First-principles data

Ba2Pt [Pnma] by r2SCAN => bulk modulus 19 GPa
Ca3O12SrZr4 [R3] by r²SCAN, an upper bound => depth of the polar well 13.8 meV per atom, barrier to reversing the polarisation 13.8 meV per atom
LiV3O8 [P21/m], (100) surface by r2SCAN => semilocal ionisation energy 7.30 eV, semilocal electron affinity 5.41 eV
AlB5Mn4 [Cmcm] by r2SCAN => net magnetic moment 0.87 μB per atom